Calculated properties

GeSi13 (Cm) (-1.5% biaxial strain in the (001) plane) was studied in DFT-PBEsol, where its length of lattice vector a equals 12.59 Å, its b-axis length equals 3.798 Å, its lattice parameter c equals 11.68 Å, its mass per unit volume equals 2.619 g cm⁻³, its average nearest-neighbor distance ⟨dNN⟩ equals 2.335 Å and its minimum distance from Ge to its nearest neighbors equals 2.369 Å.

Ru4RhCo3 (Pmm2) (+1% biaxial strain in the (001) plane) was studied in DFT-PBEsol, where its theoretical E_gap equals 0.00 eV.

ZrTiInN (P-6m2) (-1.5% biaxial strain in the (0001) plane) was studied in DFT-PBE, where its length of lattice vector a equals 3.145 Å, its lattice parameter c equals 14.75 Å, its mass per unit volume equals 7.040 g cm⁻³, its average nearest-neighbor distance ⟨dNN⟩ equals 2.385 Å, its minimum distance from N to its nearest neighbors equals 2.099 Å and its d_max from N to its first coordination shell equals 2.269 Å.

CaMgH4 (P2_1/m) was studied in HSE06@PBE, where its theoretical direct band gap equals 4.266 eV.

Ti2CO2 (I-4m2) (at 4 GPa) was studied in DFT (LDA), where its volume per atom equals 11.3 Å3/atom.

Within PBE+D3(BJ), Al3B3N4P2 (Amm2) is found to have a hole conductivity effective mass (directional harmonic mean) of 0.508 m₀.

CsPbBrCl2 perovskite (P4/mmm) (+2.25% uniaxial strain along [001]) was studied in DFT-PBEsol, where its volume per atom equals 37.9 Å3/atom.

In3GaTe2Se2 (P3m1) was studied in PET-OMAD-S+D3(BJ) (machine-learned potential), where its G_Hill equals 16.20 GPa, its aggregate Young's modulus Y (VRH) equals 41.89 GPa, its elastic stiffness constant C11 equals 63.81 GPa, its elastic stiffness constant C12 equals 26.21 GPa, its elastic stiffness constant C13 equals 19.13 GPa and its elastic stiffness constant C33 equals 50.44 GPa.

Within PBE+D3(BJ), AlB5N6 (P-62m) is found to have a length of lattice vector a of 4.527 Å, a lattice parameter c of 6.445 Å, a mass per unit volume of 2.397 g cm⁻³, an average nearest-neighbor distance ⟨dNN⟩ of 1.486 Å, a minimum distance from B to its nearest neighbors of 1.411 Å and a d_max from B to its first coordination shell of 1.510 Å.

SiGe5N8 (Pm) (-1.5% uniaxial strain along [010], other dimensions held) was studied in DFT (LDA), where its electron effective mass m* equals 0.34 m₀.

Within DFT-r2SCAN, SnSiO4 (Cmmm) (at 6 GPa) is found to have an electron effective mass m* of 0.31 m₀.

Rb4Ca3CdCl12 (Im-3m) was studied in DFT-PBEsol, where its electron effective mass m* equals 0.45 m₀.

Hf2CoPd3Si4 (C222) was studied in MACE-MPA-0 (machine-learned potential), where its min. optical phonon freq. at Γ (imag. as negative) equals 63.20 cm^-1.

Y2ScGaO6 (R3) was studied in DFT-r2SCAN, where its mass per unit volume equals 5.131 g cm⁻³, its average nearest-neighbor distance ⟨dNN⟩ equals 2.079 Å, its length of lattice vector a equals 5.501 Å, its lattice parameter c equals 14.39 Å and its ⟨dNN⟩ (Sc site, 6-fold coordination) equals 2.157 Å.

WTi3Se5TeS2 (P3m1) (+3% shear strain between [1-100] and [0001]) was studied in rVV10 (remark: doubtful: the cell may not be fully relaxed), where its total energy per atom referenced to zero strain equals 0.356 meV atom⁻¹ and its stress in shear equals 0.162 GPa.

Within MACE-MPA-0 (machine-learned potential), Cu2AgAl (Fm-3m) is found to have a ΔHf of -0.06 eV per atom.

2H-CuAlO2 (P6_3/mmc) (-2% biaxial strain in the (0001) plane) was studied in DFT-PBEsol, where its theoretical E_gap equals 1.95 eV.

Within DFT (LDA), In3AlO6 (R3) (+1% biaxial strain in the (10-10) plane) is found to have an electron effective mass m* of 0.22 m₀.

Within DFT-PBE, LuScTa2O8 (P2) (+2.25% uniaxial strain along [001]) is found to have a volume per atom of 12.5 Å3/atom.

K4ZnBiAs (R3m) (-1% biaxial strain in the (10-10) plane) was studied in DFT-PBE (remark: without LO-TO splitting), where its highest phonon wavenumber at q = 0 (without LO–TO splitting) equals 291 cm^-1.

HfZr2TiSe8 (I-42m) was studied in DFT-HSE06 (remark: doubtful: the step to a band edge, which was taken from another method's bands, may not hold here), where its theoretical E_gap equals 1.03 eV.

BaPbTi2O6 (P4/mmm) was studied in DFT-PBE, where its ΔHf equals -2.69 eV per atom.

Within MACE-MPA-0 (machine-learned potential), NbMo2Al6 (C222) is found to have a min. optical phonon freq. at Γ (imag. as negative) of -56.99 cm^-1.

Pb2SnTiO6 (Fm-3m) was studied in DFT-r2SCAN, where its theoretical E_gap equals 3.11 eV.